Task: estimate the DFT (r2SCAN) result for InGaZnO₄:H (R3m, 6.25% substitution on the O site, [H] = 3.1×10²¹ cm⁻³) (crystal with Ga and Zn in separate layers, periodic array of neutral dopants, site beside 1 Ga and 3 Zn, at the undoped r2SCAN lattice, no spin-orbit coupling) (remark: not checked against measurements).
Answer: Fermi level relative to the conduction band minimum in the rigid-band model of the undoped host with the same number of electrons 1.979 eV and D(EF) for rigid bands of the pure host at matched electron density 3.4e+21 per eV per cm³

Task: estimate the LAK on r2SCAN geometries result for GaAs (F-43m) with Sn on 3.7% of the Ga sites (8.1×10²⁰ cm⁻³) (periodic array of neutral dopants, at the undoped r2SCAN lattice, no spin-orbit coupling) (remark: not checked against measurements; the sampled k-points may miss some valleys).
Answer: εF − εc 0.627 eV

Q: What does TASK on r2SCAN geometries give for InGaZnO4 (R3m) with Zr on 6.25% of the Zn sites (7.7×10²⁰ cm⁻³) (crystal with Ga and Zn in separate layers, periodic array of neutral dopants, at the undoped r2SCAN lattice, no spin-orbit coupling) (remark: not checked against measurements)?
A: The εF − εc is 1.317 eV.

Task: estimate the HSE06 on r2SCAN geometries result for InAs (F-43m) with Si on 3.7% of the In sites (6.6×10²⁰ cm⁻³) (periodic array of neutral dopants, at the undoped r2SCAN+rVV10 lattice, no spin-orbit coupling) (remark: not checked against measurements; the Fermi level is uncertain; the sampled k-points may miss some valleys).
Answer: εF − εc 1.434 eV

Task: estimate the DFT (r2SCAN) result for GaAs:Se (F-43m, N_Se = 3.4×10²⁰ cm⁻³, 1.56% of As sites) (periodic neutral impurities, r2SCAN lattice of the undoped host, spin-orbit coupling neglected) (remark: not checked against measurements; the sampled k-points may miss some valleys).
Answer: height of the Fermi level above the conduction band bottom in the undoped crystal with the same free-electron density and a uniform neutralising background 0.623 eV

Task: estimate the HSE06 on r2SCAN geometries result for InGaZnO₄:Lu (R3m, 25% substitution on the Zn site, [Lu] = 3.1×10²¹ cm⁻³) (crystalline, Ga and Zn in distinct layers, ordered neutral dopants, lattice constants fixed at pristine r2SCAN values, SOC neglected) (remark: not checked against measurements).
Answer: Fermi level relative to the conduction band minimum in the rigid-band model of the undoped host with the same number of electrons 2.006 eV and D(EF) for rigid bands of the pure host at matched electron density 3.2e+21 per eV per cm³

Q: What does DFT (r2SCAN) give for Ti-substituted R3m InGaZnO₄ (Ga-site fraction 6.25%, dopant density 7.7×10²⁰ cm⁻³) (crystalline, Ga and Zn in distinct layers, ordered neutral dopants, lattice constants fixed at pristine r2SCAN values, SOC neglected) (remark: not checked against measurements)?
A: The Fermi level relative to the conduction band minimum in the rigid-band model of the undoped host with the same number of electrons is 1.000 eV and the D(EF) for rigid bands of the pure host at matched electron density is 1.5e+21 per eV per cm³.

Q: What does TASK on r2SCAN geometries give for 3C-SiC:Bi (F-43m, [Bi] = 3.0×10²¹ cm⁻³, 6.25% of Si sites) (periodic neutral impurities, r2SCAN lattice of the undoped host, spin-orbit coupling neglected) (remark: not checked against measurements)?
A: The εF − εc is 0.970 eV.

Q: What does TASK on r2SCAN geometries give for InGaZnO4 (R3m) with Nb on 6.25% of the Ga sites (7.7×10²⁰ cm⁻³) (crystal with Ga and Zn in separate layers, periodic array of neutral dopants, at the undoped r2SCAN lattice, site symmetry m, no spin-orbit coupling) (remark: not checked against measurements; another form is close in energy, and other methods may prefer it)?
A: The height of the Fermi level above the conduction band bottom in the undoped crystal with the same free-electron density and a uniform neutralising background is 0.925 eV.

Q: What does DFT (r2SCAN) give for SnO2 (P42/mnm) with W on 3.12% of the Sn sites (8.6×10²⁰ cm⁻³) (periodic array of neutral dopants, at the undoped r2SCAN lattice, no spin-orbit coupling) (remark: not checked against measurements; the Fermi level is uncertain)?
A: The εF − εc is 1.059 eV.

Q: What does DFT (r2SCAN) give for InP:Se (F-43m, N_Se = 6.1×10²⁰ cm⁻³, 3.12% of P sites) (ordered neutral dopants, r2SCAN+rVV10 lattice parameters of the pristine host, spin-orbit coupling neglected) (remark: not checked against measurements; the sampled k-points may miss some valleys)?
A: The εF − εc is 0.939 eV.

Task: estimate the HSE06 on r2SCAN geometries result for 4H-SiC (P63mc) with N on 2.78% of the C sites (1.3×10²¹ cm⁻³) (periodic array of neutral dopants, site beside 4 Si (hexagonal), at the undoped r2SCAN lattice, site symmetry 3m, no spin-orbit coupling) (remark: not checked against measurements; another form is close in energy, and other methods may prefer it).
Answer: εF − εc 0.324 eV

Q: What does TASK on r2SCAN geometries give for the P63mc phase of ZnO incorporating 1.2×10²¹ Lu atoms per cm³ in place of 2.78% of its Zn atoms (periodic neutral impurities, r2SCAN lattice of the undoped host, spin-orbit coupling neglected) (remark: not checked against measurements)?
A: The Fermi level relative to the conduction band minimum in the rigid-band model of the undoped host with the same number of electrons is 1.139 eV and the D(EF) for rigid bands of the pure host at matched electron density is 2e+21 per eV per cm³.

Task: estimate the LAK on r2SCAN geometries result for the P63mc phase of ZnO incorporating 2.6×10²¹ Br atoms per cm³ in place of 6.25% of its O atoms (periodic neutral impurities, r2SCAN lattice of the undoped host, spin-orbit coupling neglected) (remark: not checked against measurements).
Answer: height of the Fermi level above the conduction band bottom in the undoped crystal with the same free-electron density and a uniform neutralising background 1.746 eV

Task: estimate the TASK on r2SCAN geometries result for Bi-substituted Si₃Ge (P-4m2, 12.5% of the Ge sublattice, dopant concentration 1.5×10²¹ cm⁻³) (ordered alloy supercell, periodic charge-neutral doping, pristine r2SCAN lattice constants, SOC not included) (remark: not checked against measurements; the Fermi level is uncertain; the sampled k-points may miss some valleys).
Answer: εF − εc 0.830 eV

Task: estimate the DFT (r2SCAN) result for the P63mc phase of ZnO incorporating 2.6×10²¹ Hf atoms per cm³ in place of 6.25% of its Zn atoms (periodic neutral impurities, r2SCAN lattice of the undoped host, spin-orbit coupling neglected) (remark: not checked against measurements).
Answer: Fermi level relative to the conduction band minimum in the rigid-band model of the undoped host with the same number of electrons 2.400 eV and D(EF) for rigid bands of the pure host at matched electron density 5.1e+21 per eV per cm³